Simulation summary

## transition state in the aqueous oxidation of the Si-Si bond of SiH3-SiH3 (a cluster model of silicon) by H2O2 with H3O⁺, 3 further explicit waters, etchant at 1 mol/L, its parts already together, one-step oxidation; at this point: 2 Si-O bonds form, Si-Si breaks, O-O breaks and 2 H transfers
B3LYP-D4/C-PCM results
Si–Si distance to the leaving group: 2.413 Å
modulus of the imaginary frequency ω_i: 471 cm⁻¹
internuclear distance of the nascent Si–O bond: 2.681 Å
angle between the forming bond and the leaving-group bond: 44 °

## the reaction Rh(acac)(cod)(g) + 3/4 (CH3)3CNH2(g) → Rh(s) + 15/4 CH3CHCH2(g) + 2 CH2CO(g) + 3/4 HCN(g), acac: acetylacetonate, cod: 1,5-cyclooctadiene
ωB97M-V with measured sublimation enthalpies results
remark: this method missed its lab check
reaction enthalpy at 298 K: 4.19 eV

## MoP (molybdenum phosphide) (P-6m2), WC structure, sheared on the (0001) plane in the [1-100] direction, all other stresses zero
r²SCAN results
minimum eigenvalue of the acoustic tensor at 17.5% shear strain: 0.1 GPa

## AlAs (F-43m), recoiling Al atom, bonded to 4 As, 144-atom cell at 0 K, kicked about 3° off [110], 38° from pointing at a bonded neighbour, on a line that passes 0.2 Å from the Al atom 4.0 Å ahead, one trajectory after a recoil of 11.9 eV
RPBE on r²SCAN geometries results
remark: not checked against measurements
highest potential energy of any trajectory frame, referenced to the ideal crystal: 9.34 eV

## Ge4SeS3 (P-1), phosphorus atom occupying a sulfur lattice site, alloy with ordered site occupancy, 2i crystallographic site with 3 adjacent germanium atoms, 2.44 Å away on average
HSE results
remark: not checked against measurements
lowest thermodynamically stable charge state: -1 e

## non-crystalline Ga-Zn oxide of metal composition Ga:Zn = 1:1, Ga atom (with a share of the trapped electrons; neighbours O at 1.87, 1.93 and 1.97 Å; nearest metal Ga at 2.58 Å; 2.96 Å from the defect) at interstitial H (charge -1; as a hydroxyl; nearest metals Zn at 2.6 Å, Ga at 2.6 Å, Zn at 2.7 Å, Zn at 2.8 Å and Ga at 2.9 Å)
HSE06 ΔSCF on r²SCAN geometries results
remark: not checked against measurements; a learned potential made the glass; metals trap two of the electrons; without the cell's charged background, about 0.2 eV higher per unit of positive charge
E_B(Ga 2p) − ⟨E_B(Ga 2p, defect-free film)⟩: -0.36 eV

## YAl3N4 (Cm), platinum atom occupying an yttrium lattice site, ordered alloy
DD-RSH-CAM results
remark: a charge may not be stable
lowest thermodynamically stable charge state: -3 e

## the reaction CH3CH2I* → C2H5* + I* on Mo(110) precovered with 10.7 F per nm², 1.12 nm² cell
optB88-vdW//rev-vdW-DF2 results
remark: the same calculation in rev-vdW-DF2 missed its lab check on clean surfaces' barriers; the layer has a lower arrangement that the search missed; the layer rearranges into a higher form than its reference, and a lower one may exist; any barrier to entering the layer is left out; further bonds break past the saddle
transition-state energy relative to the gas-phase reactant: -0.82 eV

## Si2N2O (disilicon dinitride oxide) (Cmc2_1), brittle cleavage parallel to the (010) crystallographic plane, sinoite-type, c < b < a setting, cleaved across a 1.37 Å interplanar gap, both faces N-terminated
r²SCAN results
rigid decohesion energy at an opening of 0.15 Å: 0.265 J/m^2
rigid decohesion energy at an opening of 0.3 Å: 0.866 J/m^2
rigid decohesion energy at an opening of 0.45 Å: 1.603 J/m^2
rigid decohesion energy at an opening of 0.6 Å: 2.360 J/m^2
rigid decohesion energy at an opening of 0.8 Å: 3.297 J/m^2
rigid decohesion energy at an opening of 1.05 Å: 4.264 J/m^2

## α-AlF3(01-12) plus one AlF3 unit, reaction Al* + 3 F* + CF3COOH(g) → AlF2(CF3COO)(g) + HF(g) at the added Al atom (originally bonded to 5 F), simulation cell with a 1.92 nm² cross-section parallel to the surface
HSE06-D3(BJ)//r²SCAN+rVV10 results
remark: r2SCAN+rVV10 missed its lab check on which materials etch
net reaction energy per atom removed: 2.96 eV

## a shorted capacitor of tetragonal (P4mm) BaTiO3 (001) between Pt(001) electrodes, 17 cation planes thick, ending in TiO2, fcc Pt strained to fit the film, abrupt single-domain model, with Al in place of all the outermost cations at its top interface, polarized toward the top interface, reached by spontaneous reversal from the opposite polarity
TASK on r²SCAN+rVV10 geometries results
remark: the same calculation in HSE06 missed its lab check; carriers spilled into the film in r2SCAN+rVV10, so barriers and fields reflect a pinned band edge, not the interface
electron barrier height for polarization directed away from the interface: 0.46 eV
electron barrier height for polarization directed toward the interface: -0.15 eV
p-type SBH (polarization away from the interface): 2.15 eV
hole barrier Φ_h at the interface with positive bound polarization charge: 2.76 eV

## (101) surface of α-cristobalite SiO2 with 4.9 Q³ silanols/nm², band of the O-H stretch of weakly hydrogen-bonded OH bonded to Si (the lower in wavenumber of 2 such; 2 modes per cell) at the reacting site before the step O-H* + HfBr4 → O-HfBr3* + HBr, cell covering 1.6 square nanometres
r²SCAN+rVV10 results
remark: not checked against measurements
IR band intensity per simulation cell (electric field along the surface normal): 37 km/mol

## zincblende SiGe, nickel atom occupying a silicon lattice site, an ordered alloy, charge -2, spin 1, about C3v symmetry, nucleus: Si with 4 Ge at 2.37 to 2.41 Å, 3.84 Å from the atom with the most spin, mean of 3 alike
HSE results
remark: the isotropic part lacks core polarization
²⁹Si A-tensor principal component of least magnitude: -7.18 MHz
²⁹Si principal hyperfine coupling constant (intermediate in magnitude): -7.29 MHz
largest-magnitude principal value of the ²⁹Si hyperfine tensor: -11.0 MHz

## clean amorphous HfO2 surface, etch step SOCl2(g) → Cl (on 1 Hf) + SOCl (on 1 Hf and 1 O), with the surface's O-Hf formed, and Hf-O parted (SOCl2 breaking its S-Cl bond), simulation cell with a 1.19 nm² cross-section parallel to the surface
rev-vdW-DF2//r²SCAN+rVV10 results
remark: not checked against measurements; one patch of a glass that a learned potential made
forward activation barrier starting from the adsorbed reactant: 0.37 eV
saddle-point energy relative to the separated reactants: -0.86 eV
E_a,rev: 1.49 eV

## ZrB2 (P6/mmm), dissolved Rh, rich limits set by the pure elements or spontaneous vacancies, ignoring other compounds
r²SCAN results
remark: this method missed its lab check; may not be converged with the cell's size; this route is in doubt
equilibrium activation energy Q for diffusion via Zr vacancies in the Zr-rich limit, measured from its lowest-energy site: 11.68 eV
equilibrium activation energy Q for diffusion via Zr vacancies in the B-rich limit, measured from its lowest-energy site: 6.23 eV

## amorphous SiO2 on an amorphous InGaZnO4 substrate, W on Ga's site with added H (charge +4; 6.8 Å into the amorphous InGaZnO4 from the interface; nearest its centre are O at 1.1 Å, H at 1.6 Å and W at 1.6 Å) in a stack
PBEsol on HSE06 geometries results
remark: atoms' shifts narrowly missed their lab check; one small model of the interface; includes a wider rearrangement of the stack; an unsure alignment
initial-state In 3d BE with the defect minus that without it, for one atom 2.7 Å from the defect center: 0.84 eV
initial-state In 3d BE with the defect minus that without it, for one atom 2.9 Å from the defect center: 0.96 eV
initial-state O 1s BE with the defect minus that without it, for one atom 2.9 Å from the defect center: 0.72 eV
initial-state Zn 2p BE with the defect minus that without it, for one atom 3.2 Å from the defect center: 0.66 eV
initial-state O 1s BE with the defect minus that without it, for one atom 3.3 Å from the defect center: 1.90 eV
initial-state O 1s BE with the defect minus that without it, for one atom 3.4 Å from the defect center: 0.96 eV